Computed values

PtPdGeSi (space group Pm), +2% uniaxial deformation along [001] by r2SCAN → calculated band-gap energy 0.0 eV
Y₆Ir₄AgAu (space group I4/mmm) by r2SCAN (remark: without LO-TO splitting) → highest-frequency Γ mode without LO–TO splitting 196 cm^-1